First-principles data

Q: What does PET-MAD-S 1.6 (machine-learned potential) give for SiGe3 [P-4m2] (-3% biaxial strain in the (001) plane)?
A: The strain energy is 15.34 meV/atom and the average in-plane stress (σ$_{xx}$ + σ$_{yy}$)/2 (tensile > 0) is -3.922 GPa.

Q: What does Stillinger-Weber (force field) give for trigonal ordered ZnS$_{0.25}$Se$_{0.5}$Te$_{0.25}$ [P3m1, trigonal] ((0001) plane strained biaxially by +2.4%)?
A: The strain energy is 14.14 meV/atom and the average in-plane stress (σ$_{xx}$ + σ$_{yy}$)/2 (tensile > 0) is 3.832 GPa.

Task: estimate the PET-MAD-S 1.6 (machine-learned potential) result for monoclinic NbMo$_{3}$N$_{4}$ [C2/m, monoclinic] ((010) plane strained biaxially by +1%, remaining dimensions unchanged).
Answer: strain energy 4.483 meV/atom and average in-plane stress (σ$_{xx}$ + σ$_{yy}$)/2 (tensile > 0) 6.904 GPa

Q: What does MEAM (force field) give for MnCoNi6 [Pmm2] (+1% uniaxial strain along [010])?
A: The strain energy is 0.772 meV/atom and the uniaxial normal stress (compression negative) is 2.179 GPa.

Task: estimate the GGA-PBE result for trigonal NbWAl$_{10}$ [P312, trigonal] ((0001) plane strained biaxially by +2%).
Answer: strain energy 8.959 meV/atom and average in-plane stress (σ$_{xx}$ + σ$_{yy}$)/2 (tensile > 0) 4.323 GPa

Q: What does GGA-PBE give for rhombohedral Cs$_{4}$BaBr$_{6}$ [R$\bar{3}$c, rhombohedral] (uniaxial strain ∥ [11$\bar{2}$0]: +3.6%)?
A: The strain energy is 1.608 meV/atom and the uniaxial normal stress (compression negative) is 0.297 GPa.

Task: estimate the GGA-PBE result for orthorhombic ordered Hf$_{0.25}$Zr$_{0.75}$O$_{2}$ [Pmm2, orthorhombic] ((010) plane strained biaxially by +0.5%).
Answer: strain energy 0.420 meV/atom and average in-plane stress (σ$_{xx}$ + σ$_{yy}$)/2 (tensile > 0) 1.164 GPa

Q: What does PET-OMat-S (machine-learned potential) give for hexagonal TiOsP [P$\bar{6}$2m, hexagonal] ((10$\bar{1}$0) plane strained biaxially by -3%)?
A: The strain energy is 34.67 meV/atom and the average in-plane stress (σ$_{xx}$ + σ$_{yy}$)/2 (tensile > 0) is -13.72 GPa.

Task: estimate the non-SCC DFTB (tight binding) result for orthorhombic silicon dioxide [Pna2$_{1}$, orthorhombic] (sheared by +0.75% between the [100] and [010] axes).
Answer: strain energy 0.064 meV/atom and shear stress component 0.196 GPa

Task: estimate the PET-MAD-S 1.6 (machine-learned potential) result for hcp metallic lithium [P6$_{3}$/mmc, hexagonal] (uniaxial strain ∥ [11$\bar{2}$0]: -1%).
Answer: strain energy 0.038 meV/atom and uniaxial normal stress (compression negative) -0.116 GPa

Q: What does GGA-PBE give for ScTaO4 [Cmc21] (+1.2% uniaxial strain along [100])?
A: The strain energy is 0.864 meV/atom and the uniaxial normal stress (compression negative) is 2.026 GPa.

Task: estimate the r²SCAN result for orthorhombic WTi$_{3}$Si$_{4}$ [Pmm2, orthorhombic] (uniaxial strain ∥ [001]: -0.5%).
Answer: strain energy 0.236 meV/atom and uniaxial normal stress (compression negative) -0.646 GPa

Q: What does SevenNet-0+D3(BJ) (machine-learned potential) give for WSSe [P3m1] (+2.4% biaxial strain in the (0001) plane, other dimensions held)?
A: The strain energy is 16.84 meV/atom and the average in-plane stress (σ$_{xx}$ + σ$_{yy}$)/2 (tensile > 0) is 5.675 GPa.

Q: What does SevenNet-l3i5 (machine-learned potential) give for BaCaMn2Bi4 [P4mm] (+1% biaxial strain in the (100) plane) (remark: not the ground state)?
A: The strain energy is 0.907 meV/atom and the average in-plane stress (σ$_{xx}$ + σ$_{yy}$)/2 (tensile > 0) is 0.467 GPa.

Task: estimate the SevenNet-0 (machine-learned potential) result for orthorhombic NbWV$_{2}$O$_{8}$ [Cmm2, orthorhombic] ((100) plane strained biaxially by +1.2%) (remark: doubtful: it relaxed to a cell whose proportions differ from the given one's by over 8%).
Answer: strain energy 4.286 meV/atom and average in-plane stress (σ$_{xx}$ + σ$_{yy}$)/2 (tensile > 0) 4.841 GPa

Q: What does LDA give for monoclinic In$_{5}$AlN$_{6}$ [Cm, monoclinic] (uniaxial strain ∥ [100]: +0.75%)?
A: The strain energy is 0.400 meV/atom and the uniaxial normal stress (compression negative) is 1.202 GPa.

Task: estimate the GFN1-xTB (tight binding) result for orthorhombic InGa$_{2}$P$_{2}$As [Imm2, orthorhombic] (uniaxial strain ∥ [100]: -2.4%).
Answer: strain energy 3.983 meV/atom and uniaxial normal stress (compression negative) -2.279 GPa

Q: What does SevenNet-0 (machine-learned potential) give for chalcopyrite CuGaSe2 [I-42d] (-0.8% biaxial strain in the (001) plane)?
A: The strain energy is 0.508 meV/atom and the average in-plane stress (σ$_{xx}$ + σ$_{yy}$)/2 (tensile > 0) is -0.451 GPa.

Q: What does GGA-PBE give for tetragonal ordered SrHf$_{0.5}$Zr$_{0.5}$O$_{3}$ [P4/mcc, tetragonal] ((001) plane strained biaxially by +1.5%)?
A: The strain energy is 5.187 meV/atom and the average in-plane stress (σ$_{xx}$ + σ$_{yy}$)/2 (tensile > 0) is 4.022 GPa.

Task: estimate the CHGNet 0.3.0 (machine-learned potential) result for monoclinic CrPtO$_{2}$ [C2/m, monoclinic] ((010) plane strained biaxially by +2%) (remark: doubtful).
Answer: strain energy 5.559 meV/atom and average in-plane stress (σ$_{xx}$ + σ$_{yy}$)/2 (tensile > 0) 3.687 GPa

Task: estimate the GGA-PBE result for Ti2N2O [Cmc21] (+2.4% shear strain between [100] and [001]).
Answer: strain energy 0.713 meV/atom and shear stress component 0.562 GPa

Q: What does PET-OMat-S (machine-learned potential) give for orthorhombic ordered Mg$_{1.5}$Cd$_{0.5}$NI [Cmm2, orthorhombic] (uniaxial strain ∥ [010]: +1.6%)?
A: The strain energy is 1.775 meV/atom and the uniaxial normal stress (compression negative) is 1.546 GPa.

Q: What does revPBE give for gallium(III) antimonide ((110) plane strained biaxially by +1.6%)?
A: The strain energy is 3.834 meV/atom.

Task: estimate the PET-OMat-S (machine-learned potential) result for 14H-SiC [P3m1] (+0.75% biaxial strain in the (10-10) plane).
Answer: strain energy 1.876 meV/atom and average in-plane stress (σ$_{xx}$ + σ$_{yy}$)/2 (tensile > 0) 3.816 GPa